r2SCAN gives Cu1 Fe2 Zr6 (Immm, #71) a nearest-neighbour spacing d(Fe–Fe) of 2.10 Å, a shortest Zr–Fe bond length of 2.53 Å and a shortest Zr–Cu bond length of 2.80 Å. r2SCAN gives Y2Pd2In3 (C2/m) a shortest Pd–In bond length of 2.73 Å and a shortest Y–Pd bond length of 2.99 Å. r2SCAN predicts that Rh (P63/mmc, #194) has a nearest-neighbour spacing d(Rh–Rh) of 2.69 Å. r2SCAN predicts that Cr1 Ir1 Pt2 (P4/mmm, #123) has a shortest Cr–Ir bond length of 2.72 Å and a nearest-neighbour spacing d(Pt–Pt) of 2.72 Å. r2SCAN predicts that Co1 Pd1 Y3 (P21/m, #11) has a nearest-neighbour spacing d(Co–Co) of 2.21 Å, a shortest Y–Co bond length of 2.83 Å and a shortest Y–Pd bond length of 2.88 Å. r²SCAN+rVV10 gives CaBi3O4Br3 (I4mm) a shortest Bi–O bond length of 2.19 Å, a shortest Ca–O bond length of 2.35 Å, a shortest Bi–Br bond length of 3.10 Å and a shortest Ca–Br bond length of 3.16 Å. r2SCAN gives Ba1 Ir2 Sn2 (I4/mmm, #139) a shortest Ir–Sn bond length of 2.62 Å and a shortest Ba–Sn bond length of 3.56 Å. r²SCAN+rVV10 predicts that Cl6 H8 N2 Pt1 (Fm-3m, #225) has a shortest N–H bond length of 1.02 Å and a shortest Pt–Cl bond length of 2.33 Å. r2SCAN predicts that Ge5 Ir3 Y2 (Ibam, #72) has a shortest Ir–Ge bond length of 2.37 Å and a shortest Y–Ge bond length of 2.96 Å. r²SCAN+U gives Ac3MnGa2O9 (C2/m) a shortest Ga–O bond length of 1.92 Å, a shortest Mn–O bond length of 1.93 Å and a shortest Ac–O bond length of 2.64 Å. r2SCAN predicts that Co1 In2 Sc5 (Pbam, #55) has a shortest Sc–Co bond length of 2.69 Å and a shortest Sc–In bond length of 2.95 Å. r2SCAN gives Cr1 Fe1 Nb1 Ta1 (P4mm, #99) a shortest Nb–Cr bond length of 2.66 Å and a shortest Ta–Fe bond length of 2.66 Å. r2SCAN gives Ge3 Ir4 La2 Sb1 (P-4m2, #115) a shortest Ir–Ge bond length of 2.46 Å, a shortest Ir–Sb bond length of 2.57 Å and a shortest La–Ir bond length of 3.30 Å. r2SCAN gives As3 Sc1 Y2 (P-3m1, #164) a shortest Sc–As bond length of 2.78 Å and a shortest Y–As bond length of 2.89 Å. r2SCAN predicts that Sc2Rh12P7 (P-6) has a shortest Rh–P bond length of 2.23 Å, a shortest Sc–P bond length of 2.94 Å and a shortest Sc–Rh bond length of 2.94 Å. r2SCAN predicts that Mn2Pd2Au5 (Cc) has a shortest Mn–Au bond length of 2.75 Å, a shortest Pd–Au bond length of 2.77 Å, a shortest Mn–Pd bond length of 2.79 Å and a nearest-neighbour spacing d(Au–Au) of 2.81 Å. r2SCAN predicts that Cu4 Hf3 Sn2 (P-62m, #189) has a nearest-neighbour spacing d(Cu–Cu) of 2.54 Å, a shortest Hf–Cu bond length of 2.59 Å and a shortest Cu–Sn bond length of 2.61 Å. r²SCAN+U predicts that Cr3 Mn1 O24 P6 (P1, #1) has a shortest P–O bond length of 1.52 Å, a shortest Cr–O bond length of 1.78 Å and a shortest Mn–O bond length of 1.87 Å. r²SCAN+rVV10 predicts that Cs4KH3F2 (Immm) has a shortest K–F bond length of 2.75 Å and a shortest Cs–H bond length of 2.98 Å. r²SCAN+rVV10 predicts that Cl1 Fr1 O2 Se1 (P21/m, #11) has a shortest Se–O bond length of 1.64 Å, a shortest Se–Cl bond length of 2.56 Å and a shortest Fr–O bond length of 3.21 Å. r2SCAN predicts that Ca1 Mn1 P2 (Pnma, #62) has a nearest-neighbour spacing d(P–P) of 2.35 Å, a shortest Mn–P bond length of 2.40 Å and a shortest Ca–P bond length of 2.88 Å. r2SCAN predicts that F1 O5 Ti1 Tl1 W1 (Ima2, #46) has a shortest W–O bond length of 1.79 Å, a shortest Ti–O bond length of 1.80 Å, a shortest Ti–F bond length of 1.99 Å and a shortest Tl–O bond length of 2.71 Å. r2SCAN predicts that Al8 Hf1 Y3 (R3m, #160) has a nearest-neighbour spacing d(Al–Al) of 2.69 Å, a shortest Y–Al bond length of 3.15 Å and a shortest Hf–Al bond length of 3.16 Å. r²SCAN+rVV10 gives Pb1 Te2 Tl2 (R-3m, #166) a shortest Tl–Te bond length of 3.20 Å and a shortest Pb–Te bond length of 3.25 Å. r²SCAN+rVV10 predicts that C8H20BNaO4 (P21212, #18) has a shortest H–C bond length of 1.09 Å, a shortest C–O bond length of 1.41 Å, a shortest B–O bond length of 1.47 Å and a shortest Na–O bond length of 2.25 Å. r2SCAN predicts that LaZrIn6 (P4/mmm) has a nearest-neighbour spacing d(In–In) of 3.17 Å, a shortest Zr–In bond length of 3.17 Å and a shortest La–In bond length of 3.28 Å. r²SCAN+rVV10 predicts that I4 Li1 Y1 (P2/m, #10) has a shortest Li–I bond length of 2.98 Å and a shortest Y–I bond length of 2.98 Å. r²SCAN+U predicts that La1 O5 Pu1 (C2/c, #15) has a shortest Pu–O bond length of 1.85 Å and a shortest La–O bond length of 2.41 Å. r2SCAN gives Al2 Ba3 O8 Y1 (P2/c, #13) a shortest Al–O bond length of 1.76 Å, a shortest Y–O bond length of 2.22 Å and a shortest Ba–O bond length of 2.54 Å. r²SCAN+rVV10 gives BaAuBi3 (Pmn21) a shortest Au–Bi bond length of 2.82 Å and a shortest Ba–Bi bond length of 3.46 Å. r²SCAN+rVV10 predicts that O13 Te5 Tm2 (P-1, #2) has a shortest Te–O bond length of 1.86 Å and a shortest Tm–O bond length of 2.16 Å. r²SCAN+rVV10 predicts that At1 Bi5 Ca8 (I-4, #82) has a shortest Ca–Bi bond length of 3.15 Å and a shortest Ca–At bond length of 3.38 Å.